Sc4Co2RuGa [R-3m] by DFT-r2SCAN => plasma energy ħω_p 1.98 eV, rms band velocity at the Fermi level 2.59 ×10⁵ m/s, ρ·λ 35.1 ×10⁻¹⁶ Ω m², lowest plasma frequency ω<sub>p</sub> 1.65 eV, maximum plasma frequency 2.12 eV, ρλ product along the best axis 30.9 ×10⁻¹⁶ Ω m²
MnPdSi [P-62m] by DFT-r2SCAN => modulus of rigidity (G) 68.1 GPa, modulus of elasticity 176 GPa, lateral contraction ratio ν 0.29, calculated density 7.34 g/cc, bulk modulus of elasticity 142 GPa, universal elastic anisotropy index 0.21
YPd<sub>2</sub>Al [R-3m] by DFT-r2SCAN => colour parameter L* 77, CIE a* 8, CIELAB yellow-blue coordinate b* 13, chroma C* 15
La<sub>2</sub>Al<sub>2</sub>Ge [Cmcm] by DFT-r2SCAN => plasma energy ħω_p 2.60 eV, rms band velocity at the Fermi level 4.08 ×10⁵ m/s, ρ·λ 31.2 ×10⁻¹⁶ Ω m², lowest plasma frequency ω<sub>p</sub> 1.60 eV, maximum plasma frequency 3.66 eV, ρλ product along the best axis 15.9 ×10⁻¹⁶ Ω m²